Simulation summary

| compound | space group | system | functional | remark | result |
|---|---|---|---|---|---|
| NiAs-type IrSb | - | Ru substitutional on Ir (Ru_Ir), site fraction 1/24 | rMS-RPBEl | doubtful: it includes the strain energy of another functional's geometry | substitution energy E_sub 0.16 eV |
| NbMo5 | C2/m | Hf substituting for Nb, 1 in 6 | DFT-r2SCAN | - | cell parameter a 9.518 Å; b-axis length 4.502 Å; lattice parameter c 5.491 Å; doped-site bond distance d_avg, averaged over the 8 nearest neighbours 2.793 Å; per-atom volume change ΔV/V0 0.408 % |
| rhombohedral MgV2ZrO6 | R3, No. 146 | Sn substitutional on vanadium (Sn_V) (site 1 of 2), site fraction 1/8 | r2SCAN+D3(BJ)-ATM | - | total magnetic moment per cell 15 μ_B; largest atomic spin magnetic moment 1.910 μ_B |
| triclinic NiV2Se4 | P-1, No. 2 | - | BEEF-vdW | - | calculated energy gap 0.00 eV |
| cubic Be4FeSi | F-43m, No. 216 | Re substitutional on Fe (Re_Fe), doped with 12.5% rhenium | MS2 | - | calculated widest band gap in the vicinity of the Fermi level 0.389 eV; calculated E_gap (HOMO-LUMO) 0.000 eV |
| tetragonal MgScZr (1 0 0) surface | I4mm, No. 107 | 8.0 Å slab | DFT (LDA) | - | near-Fermi-level density of states (DOS, window half-width ≈ 0.2 eV) 1.180 states/eV per atom |
| CuIn3As2Se2 | P-4m2 | neutral As vacancy, 32-atom cell | DFT-r2SCAN | - | average outward movement of the atoms coordinating the defect site -0.309 Å; max. displacement of host atoms 0.316 Å |
| BaMgPtGe2 | I-4m2 | (100) surface, 4.4 Å film | HSE03 | - | WF 2.69 eV |
| hexagonal Sr2AgPdNi7Au | P-6m2, No. 187 | - | DFT-PBEsol | - | mean atomic volume 15.7 Å^3/atom |
| rhombohedral Ca2LaZn2Ga2 | R-3m, No. 166 | - | r2SCAN+SOC | - | near-Fermi-level density of states (DOS, window half-width ≈ 0.4 eV) 0.493 states/eV per atom |
| orthorhombic MnCo2Ga8 (1 1 0) surface | Cmmm, No. 65 | 6.4 Å slab | PBEsol+DMFT | - | maximum long-time d-shell magnetic moment in the paramagnetic phase 2.128 μ_B; maximum instantaneous local moment of a d shell 2.651 μ_B |
| hexagonal Mg2NiAl3 | P63/mmc, No. 194 | neutral Al vacancy (V_Al), 36-atom simulation cell | BEEF-vdW | - | near-Fermi-level density of states (DOS, window half-width ≈ 0.4 eV) 0.337 states/eV per atom |
| tetragonal Hf2ZnIn | P4/mmm, No. 123 | - | DFT (LDA) | - | K0 123 GPa |
| rhombohedral HfSeHBr | R3m, No. 160 | sheet, 3-layer slab | r2SCAN+D3(BJ) | doubtful | E_vac − E_VBM 6.40 eV |
| orthorhombic Sc2Ag2Al (1 1 0) surface | Cmmm, No. 65 | 4.2 Å slab | vdW-DF3-opt1 | doubtful: it includes the strain energy of another functional's geometry | surface energy γ 1.41 J/m2 |
| YRh2Sn | P63/mmc | neutral Sn vacancy, 32-atom cell, from the pure elements | DFT-HSE06 | doubtful: it includes the strain energy of another functional's geometry | E_f 3.77 eV |
| DyTi2In4 | I4/mmm | - | PET-OMat-S (machine-learned potential) | - | elastic stiffness constant C44 46.13 GPa; maximum zone-centre vibrational frequency of the computational cell 227.7 cm^-1; νH 0.263; polycrystalline longitudinal sound velocity 4.096 km/s; isotropic aggregate VS 2.323 km/s; Debye characteristic temperature from elastic data 274.4 K |
| L12 FePd3 | Pm-3m | (311) surface, 3.5 Å film | DFT-PBEsol | - | near-Fermi-level density of states (DOS, window half-width ≈ 0.2 eV) 0.862 states/eV per atom; spin polarisation in the vicinity of the Fermi level -44.75 %; largest atomic spin magnetic moment 3.379 μ_B |
| La3Ni3Ge2 | - | (001) film, thickness ≈ 8 Å, indices referred to the ordered cell, Y substituted for the outermost La | DFT-HSE06 | - | near-Fermi-level density of states (DOS, window half-width ≈ 0.2 eV) 0.817 states/eV per atom |
| Pt3Ag | C2/m | neutral Pt-on-Ag antisite, 36-atom cell | DFT-r2SCAN | - | near-Fermi-level density of states (DOS, window half-width ≈ 0.4 eV) 1.040 states/eV per atom |
| TiIrO4 | - | (110) film, approximately 9 Å in thickness, {100}-oriented with respect to the parent tetragonal axes | rev-vdW-DF2 | - | calculated energy gap 0.00 eV |
| tetragonal Fr5AuBr4 | I4/mmm, No. 139 | - | DFT-r2SCAN | - | hole conductivity effective mass (directional harmonic mean) 0.794 m_0 |
| rhombohedral ScZr4Ni5Sn5 | R3m, No. 160 | - | DFT-r2SCAN | - | near-Fermi-level density of states (DOS, window half-width ≈ 0.4 eV) 0.486 states/eV per atom |
| tetragonal ZrPd2Al5 (1 0 0) surface | I4/mmm, No. 139 | 10.2 Å slab | DFT-HSE06 | - | calculated energy gap 0.00 eV |
| orthorhombic Al7P3As3Sb | Imm2, No. 44 | neutral P vacancy (V_P) (site 1 of 3), 28-atom cell, chemical potentials of the pure elements | DFT-HSE06 | doubtful: it includes the strain energy of another functional's geometry | E_f 4.30 eV |
| orthorhombic InGaAl2P4 | Pmm2, No. 25 | neutral Al self-interstitial (Al_i), 64-atom simulation cell | DFT-HSE06 | - | calculated widest band gap in the vicinity of the Fermi level 1.672 eV; calculated E_gap (HOMO-LUMO) 0.000 eV |
| monoclinic Ni6In2SnSb | P2, No. 3 | - | DFT-PBEsol | - | near-Fermi-level density of states (DOS, window half-width ≈ 0.4 eV) 0.614 states/eV per atom |
| trigonal TaMoS3Se | P-3m1, No. 164 | neutral S vacancy (V_S) (site 1 of 3), 36-atom simulation cell | r2SCAN+rVV10 | - | near-Fermi-level density of states (DOS, window half-width ≈ 0.4 eV) 0.401 states/eV per atom |
| tetragonal Y4Ni8AlGaGe6 | I-42m, No. 121 | - | DFT-PBEsol | - | polycrystalline longitudinal sound velocity 5.391 km/s; isotropic aggregate VS 2.795 km/s; Debye characteristic temperature from elastic data 373.7 K |
| tetragonal Sc2ZrCo3 (1 1 0) surface | P4/mmm, No. 123 | 8.8 Å slab | DFT-HSE06 | doubtful: it includes the strain energy of another functional's geometry | surface energy γ 1.89 J/m2 |
| Zr2AlN | R-3m | (11-20) surface, 9.6 Å film | optPBE-vdW | - | near-Fermi-level density of states (DOS, window half-width ≈ 0.2 eV) 0.478 states/eV per atom |
| cubic Li6FeCl8 | Fm-3m, No. 225 | Br substitutional on Cl (Br_Cl) (6-fold site), doped with 12.5% bromine | DFT-PBEsol | - | spin polarisation in the vicinity of the Fermi level -100 %; total magnetic moment per cell 4 μ_B; largest atomic spin magnetic moment 3.479 μ_B |